First-principles data

At the PBE0@PBE level, NaSrHfNbO$_6$ (space group No. 216) shows a theoretical band gap of 5.11 eV.
According to DFT-HSE06, LuZnPO (space group No. 166) (under uniaxial strain of +1.2% in the [0001] direction) has a unit-cell parameter a of 3.835 angstrom, a unit-cell edge length c of 30.38 angstrom, a mass per unit volume of 7.398 g/cm³, a nearest-neighbor distance averaged over all atoms of 2.288 angstrom, a distance from oxygen to the closest atom in its first coordination shell of 2.224 angstrom and a maximum first-shell bond length around oxygen of 2.281 angstrom.
According to r2SCAN+D4, C$_{14}$H$_4$Te$_{12}$ (space group No. 4) (remark: doubtful: it includes the strain energy of another functional's geometry) has a ΔE$_f$ of 0.63 eV per atom.
At the DFT-HSE06 level, PbNbO$_3$ (space group No. 221) shows a theoretical band gap of 0.00 eV.
At the DFT-r2SCAN level, Mg6SnSiNF (space group F-43m) shows a longitudinal sound speed in the polycrystalline material of 6.325 km/s, a transverse sound velocity v$_t$ of the polycrystalline aggregate of 3.735 km/s and a θ$_D$^el of 484.9 K.
At the DFT-r2SCAN level, Mg4CoCu3 (space group P4/mmm) shows a DOS near E$_F$ (about ±0.2 eV) of 0.332 states/eV per atom, a degree of spin polarisation around E$_F$ of -6.92 %, a G$_H$ of 45.38 GPa, a Young's modulus (Voigt–Reuss–Hill average) of 113.3 GPa, a stiffness matrix element C11 of 156.7 GPa and a stiffness matrix element C12 of 10.40 GPa.
According to DFT-PBEsol, Rh$_3$Ir$_5$ (space group No. 119) has a unit-cell parameter a of 3.812 angstrom, a unit-cell edge length c of 15.25 angstrom, a mass per unit volume of 19.03 g/cm³ and a nearest-neighbor distance averaged over all atoms of 2.681 angstrom.
According to DFT-r2SCAN, Zr$_2$GeC MAX phase (space group No. 194) (under biaxial strain of +0.75% in the (0001) plane) has a DOS near E$_F$ (about ±0.2 eV) of 0.370 states/eV per atom, an E(ε) − E(0) of 1.545 meV atom⁻¹ and a mean in-plane stress (negative in compression) of 1.998 GPa.
At the r2SCAN+D3(BJ) level, AsS (space group No. 225) shows a DOS near E$_F$ (about ±0.2 eV) of 0.589 states/eV per atom, an average Fermi velocity of 12.10 10⁵ m/s and a relative energy vs. the C2/c polymorph of 411.5 meV atom⁻¹.
At the DFT-r2SCAN level, Bi6O8Se (space group R-3) shows a strong-absorption edge at α = 10 × 10⁴ cm⁻¹ of 2.832 eV, a reflectivity at 589 nm of 23.16 %, an optical constant n at 589 nm of 2.856, an extinction coefficient at 589 nm of 0.000, an optical constant n at 193 nm of 1.743 and an extinction coefficient at 193 nm of 1.475.
According to HISS, LaPtGe$_2$Si (space group No. 107) has a DOS near E$_F$ (about ±0.2 eV) of 0.200 states/eV per atom.
At the GFN1-xTB (tight binding) level, Ga$_3$BP$_4$ (space group No. 121) (I-42m atomic arrangement) shows a bulk elastic modulus of 81 GPa.
According to DFT-PBEsol, CsAg$_2$AuS$_2$ (space group No. 15) (remark: doubtful) has an effective mass of electrons of 0.43 mₑ.
At the DFT-r2SCAN level, ZrRuCoIn (space group No. 216) shows a bulk elastic modulus of 180 GPa.
According to DFT-HSE06, Ba$_4$Hf$_3$O$_{10}$ (space group No. 139) (under uniaxial strain of -3% in the [001] direction) has a unit-cell parameter a of 4.185 angstrom, a unit-cell edge length c of 29.13 angstrom, a mass per unit volume of 8.104 g/cm³, a nearest-neighbor distance averaged over all atoms of 2.212 angstrom, a distance from oxygen to the closest atom in its first coordination shell of 2.027 angstrom and a maximum first-shell bond length around oxygen of 2.093 angstrom.
At the DFT-PBEsol level, In$_2$ScBN$_4$ (space group No. 160) shows a theoretical direct gap E$_g$,dir of 0.772 eV.